{"formula": "the gas-phase reaction SiH3(OiPr) → SiH4 + Me2CO", "xc": "r²SCAN-D4//PBE0-D3(BJ)", "remark": "not checked against measurements", "reaction enthalpy ΔH_r at T = 298 K [kJ/mol]": 128.2}
{"formula": "the gas-phase reaction Te(OMe)2 + NH3 → Te(NH2)(OMe) + MeOH", "xc": "r²SCAN-D4//PBE0-D3(BJ)", "remark": "not checked against measurements", "reaction enthalpy ΔH_r at T = 298 K [kJ/mol]": 8.6}
{"formula": "gas-phase formation of MoHF5 and SiF(CH3)3 from MoF6 and SiH(CH3)3 via ligand exchange", "xc": "CCSD(T)//ωB97X-D3(BJ)", "remark": "not checked against measurements", "enthalpy change of the reaction at 298 K [kJ/mol]": -45.0}
{"formula": "gas-phase reaction Al(CH3CH(CH2)CH3)2(iPr-amd) → AlH(CH3CH(CH2)CH3)(iPr-amd) + CH3C(CH2)CH3", "case": "iPr-amd: N,N'-diisopropylacetamidinate", "xc": "r²SCAN-D4//PBE0-D3(BJ)", "remark": "the same calculation in ωB97M-V missed its lab check", "reaction enthalpy Δ_rH at T = 298 K [kJ/mol]": 106.5}
{"formula": "gas-phase oxidative addition Ru(C2H5)Cp(CO) + HCl → RuH(C2H5)CpCl(CO)", "xc": "ωB97M-V//ωB97X-D3(BJ)", "remark": "this method missed its lab check on transition metals' reaction enthalpies; a species has a lower, rearranged form", "enthalpy change of the reaction at 298 K [kJ/mol]": -36.8, "molar Gibbs energy change on reaction at 100 °C and a pressure of 1 bar [kJ/mol]": 17.9, "molar Gibbs energy change on reaction at 200 °C and a pressure of 1 bar [kJ/mol]": 32.7, "molar Gibbs energy change on reaction at 300 °C and a pressure of 1 bar [kJ/mol]": 47.5, "molar Gibbs energy change on reaction at 400 °C and a pressure of 1 bar [kJ/mol]": 62.1}
{"formula": "gas-phase protolysis Ir(acac)(cod) + CH3OH → Ir(CH3O)(cod) + Hacac", "case": "Hacac: acetylacetone (enol), acac: acetylacetonate, cod: 1,5-cyclooctadiene", "xc": "PW6B95-D3(BJ)//ωB97X-D3(BJ)", "remark": "the same calculation in ωB97M-V missed its lab check on transition metals' reaction enthalpies", "enthalpy change of the reaction at 298 K [kJ/mol]": 144.8}
{"formula": "gas-phase reaction SiEtCl3 → SiHCl3 + C2H4", "xc": "ωB97M(2)//PBE0-D3(BJ)", "remark": "not checked against measurements", "reaction enthalpy ΔH_r at T = 298 K [kJ/mol]": 150.2}
{"formula": "gas-phase reaction Sr(NEt2)2 → SrH(NEt2) + EtN=CHMe", "xc": "ωB97M-V//PBE0-D3(BJ)", "remark": "not checked against measurements", "reaction enthalpy ΔH_r at T = 298 K [kJ/mol]": 151.1, "ΔG_rxn at 298 K and 1 bar [kJ/mol]": 95, "ΔG_rxn at 500 K and 1 bar [kJ/mol]": 54, "ΔG_rxn at 700 K and 1 bar [kJ/mol]": 12}
{"formula": "gas-phase abstraction from TaI5 by SiH3 to form TaI4 and SiH3I", "xc": "r²SCAN-D4//ωB97X-D3(BJ)", "remark": "the same calculation in ωB97M-V missed its lab check on transition metals' reaction enthalpies; strong spin-orbit coupling is left out", "enthalpy change of the reaction at 298 K [kJ/mol]": -118.3}
{"formula": "gas-phase formation of MoO2(C2H5)F and Zn(C2H5)F from MoO2F2 and Zn(C2H5)2 via ligand exchange", "xc": "r²SCAN-D4//ωB97X-D3(BJ)", "remark": "not checked against measurements", "enthalpy change of the reaction at 298 K [kJ/mol]": 3.6}
{"formula": "the gas-phase reaction Ru(C2H5)Cp(CO)2 + cyclo[OSiH2OSiH2OSiH2] → Ru(OSiH2OSiH2OSiH2CH2CH3)Cp(CO)2", "case": "second reactant: a molecular model of a siloxane ring of three Si; surface modeled: silica", "xc": "PW6B95-D3(BJ)//ωB97X-D3(BJ)", "remark": "not checked against measurements", "enthalpy change of the reaction at 298 K [kJ/mol]": 67.8}
{"formula": "gas-phase ligand exchange Ir(Me-amd)(CO)2 + BH3 → IrH(CO)2 + BH2N(C(CH3)(NCH3))(CH3)", "case": "Me-amd: N,N'-dimethylacetamidinate", "xc": "ωB97M-V//ωB97X-D3(BJ)", "remark": "not checked against measurements", "enthalpy change of the reaction at 298 K [kJ/mol]": 31.4, "molar Gibbs energy change on reaction at 100 °C and a pressure of 1 bar [kJ/mol]": 16.4, "molar Gibbs energy change on reaction at 200 °C and a pressure of 1 bar [kJ/mol]": 11.6, "molar Gibbs energy change on reaction at 300 °C and a pressure of 1 bar [kJ/mol]": 6.6, "molar Gibbs energy change on reaction at 400 °C and a pressure of 1 bar [kJ/mol]": 1.6}
{"formula": "gas-phase reaction Zr(OiPr)4 → Zr(OH)(OiPr)3 + propene", "xc": "PBE0-D3(BJ)", "remark": "not checked against measurements; a structure keeps a stray imaginary mode", "reaction enthalpy ΔH_r at T = 298 K [kJ/mol]": 78.2, "reaction entropy change at 298 K, 1 bar [J/(mol K)]": 187}
{"formula": "the gas-phase reaction SiPh(OMe)3 + HF → SiF(OMe)3 + C6H6", "xc": "ωB97M-V//PBE0-D3(BJ)", "remark": "not checked against measurements", "reaction enthalpy ΔH_r at T = 298 K [kJ/mol]": -143.3, "ΔG_rxn at 298 K and 1 bar [kJ/mol]": -145, "ΔG_rxn at 500 K and 1 bar [kJ/mol]": -148, "ΔG_rxn at 700 K and 1 bar [kJ/mol]": -150}
{"formula": "gas-phase oxidative addition Rh(EtCp)(CO) + Si2H6 → Rh(EtCp)(SiH3)2(CO)", "xc": "ωB97M-V//ωB97X-D3(BJ)", "remark": "this method missed its lab check on transition metals' reaction enthalpies", "enthalpy change of the reaction at 298 K [kJ/mol]": -262.3, "molar Gibbs energy change on reaction at 100 °C and a pressure of 1 bar [kJ/mol]": -193.4, "molar Gibbs energy change on reaction at 200 °C and a pressure of 1 bar [kJ/mol]": -174.5, "molar Gibbs energy change on reaction at 300 °C and a pressure of 1 bar [kJ/mol]": -155.7, "molar Gibbs energy change on reaction at 400 °C and a pressure of 1 bar [kJ/mol]": -136.9}
{"formula": "gas-phase abstraction from IrF6 by CH3 to form IrF5 and CH3F", "xc": "CCSD(T)//ωB97X-D3(BJ)", "remark": "the same calculation in ωB97M-V missed its lab check on transition metals' reaction enthalpies; a ground state's spin is unsure; strong spin-orbit coupling is left out", "enthalpy change of the reaction at 298 K [kJ/mol]": -141.7}
{"formula": "gas-phase addition reaction of RuO4 with SiH4 giving RuH(O)3(SiH3O)", "xc": "PBE0-D3(BJ)//ωB97X-D3(BJ)", "remark": "not checked against measurements; a species has a lower, rearranged form", "enthalpy change of the reaction at 298 K [kJ/mol]": 16.0}
{"formula": "gas-phase reaction WCl4 + H2 → WHCl3 + HCl", "xc": "PBE0-D3(BJ)", "remark": "not checked against measurements", "reaction enthalpy ΔH_r at T = 298 K [kJ/mol]": 94.7, "reaction entropy change at 298 K, 1 bar [J/(mol K)]": 39}
{"formula": "IrCl3 + NH3 → IrH(NH2)Cl3 (gas phase, oxidative addition)", "xc": "CCSD(T)//ωB97X-D3(BJ)", "remark": "the same calculation in ωB97M-V missed its lab check on transition metals' reaction enthalpies; a ground state's spin is unsure; strong spin-orbit coupling is left out", "enthalpy change of the reaction at 298 K [kJ/mol]": -64.7}
{"formula": "the gas-phase reaction Ru(CH2CHCHCH2)(CO)3 → Ru(CH2CHCHCH2)(CO)2 + CO", "xc": "RPBE//PBE0-D3(BJ)", "remark": "the same calculation in ωB97M-V missed its lab check", "reaction enthalpy Δ_rH at T = 298 K [kJ/mol]": 145.2}
{"formula": "gas-phase reaction YMe3 + H2O → YMe2(OH) + CH4", "xc": "PBE0-D3(BJ)", "remark": "not checked against measurements", "reaction enthalpy ΔH_r at T = 298 K [kJ/mol]": -192.8, "reaction entropy change at 298 K, 1 bar [J/(mol K)]": -1}
{"formula": "gas-phase ligand exchange InCp + AlH3 → InH + AlH2Cp", "xc": "CCSD(T)//ωB97X-D3(BJ)", "remark": "not checked against measurements", "enthalpy change of the reaction at 298 K [kJ/mol]": 100.7}
{"formula": "gas-phase formation of WHCl5 and SiH3SiH2Cl from WCl6 and Si2H6 via ligand exchange", "xc": "r²SCAN-D4//ωB97X-D3(BJ)", "remark": "not checked against measurements", "enthalpy change of the reaction at 298 K [kJ/mol]": 17.4}
{"formula": "the gas-phase reaction HfI4 + Si(CH3)(OSiH3)3 → Hf(CH3)I3 + SiI(OSiH3)3", "case": "second reactant: a molecular model of a methyl; surface modeled: a low-k organosilicate", "xc": "CCSD(T)//ωB97X-D3(BJ)", "remark": "not checked against measurements", "enthalpy change of the reaction at 298 K [kJ/mol]": 105.5}